Computed values

Formula, Symmetry, System, Theory, Cell volume per atom [Å3/atom]
Lu₂HfO₅, C2/c, -, r2SCAN+rVV10, 13
ordered PbSe₀.₅Te₀.₅, R3̄m, +3% biaxial strain in the (0001) plane, optB88-vdW, 35
LaLu3Te4F4, Imm2, -, SevenNet-0 (machine-learned potential), 21
ZnAg2SnTe4, I-42m, -, r2SCAN+rVV10, 32
La₂PSe, P4/mmm, -, PET-OMat-S (machine-learned potential), 28
HfSe₂Cl₂, P1̄, -, r2SCAN+D3(BJ), 25
InAl3P3Sb, Pmm2, +3% biaxial strain in the (001) plane, hybrid DFT (HSE06), 24
VInO₃, R3̄, -, CHGNet 0.3.0 (machine-learned potential), 12
Na₂TlCl₃, Immm, -, DFT (r2SCAN), 26
Cu₃O, P3̄1m, at 6 GPa, vdW-DF-C09, 10
cubic K₂LiAlH₆, -, at 1.5 GPa, DFT (r2SCAN), 11
Zr2Ti2CN, Cmmm, -, DFT-PBEsol, 14